DFT results

| crystal | symmetry | case | theory | calculated band gap [eV] | observed |
|---|---|---|---|---|---|
| zinc-blende AlP | F-43m | at 3 GPa | HSE06@PBE | 2.26 | AlP (cubic, F-43m) at ambient pressure: band gap = 2.42 eV |